| Crystal | Symmetry | System | Theory | Remark | Result |
|---|---|---|---|---|---|
| Cu3Au-type Pt$_3$Cd | - | - | PET-MAD-S 1.6 (machine-learned potential) | without LO-TO splitting | maximum zone-center phonon frequency (no LO-TO splitting) 185 cm⁻¹ |
| cubic Sr$_2$LuPO$_6$ | Fm$\bar{3}$m, no. 225 | R$\bar{3}$ before relaxation | vdW-DF-cx | - | theoretical VBM–CBM gap 4.78 eV |
| Nb5Mo | Cmmm | -1.2% uniaxial strain along [010] | r²SCAN | - | theoretical VBM–CBM gap 0.00 eV |
| tetragonal Ti$_3$Cu$_4$ | I4/mmm, no. 139 | ε_[001] = -1%, uniaxial | PBEsol | - | minimum optical phonon frequency ω$_{min}$ at the Γ point (imaginary modes negative) 116.3 cm⁻¹ |
| cubic LiBa$_2$RuO$_6$ | Fm$\bar{3}$m, no. 225 | - | MACE-MPA-0 (machine-learned potential) | - | formation energy -2.01 eV atom⁻¹ |
| tetragonal SrCuIn$_2$Sn | I4mm, no. 107 | - | r²SCAN | - | theoretical VBM–CBM gap 0.00 eV |
| Ca2Au2AsBi | P3m1 | - | r²SCAN | - | minimum optical phonon frequency ω$_{min}$ at the Γ point (imaginary modes negative) 47.71 cm⁻¹ |
| rhombohedral K$_2$ZnGeCl$_6$ | R3, no. 146 | (10$\bar{1}$0)-plane biaxial strain: -1.5% | B3LYP | - | theoretical lowest direct band-gap energy E$_{dir}$ 5.241 eV; total energy per atom referenced to zero strain 0.598 meV atom⁻¹; avg. in-plane stress (+ = tension) -0.172 GPa |